{"formula": "Br₂ICl", "sg": "C2/m, No. 12", "xc": "rVV10", "volume [Å³ per atom]": 32.5}
{"formula": "GaCdInF₆", "sg": "P312, No. 149", "xc": "PBEsol", "volume [Å³ per atom]": 16.9}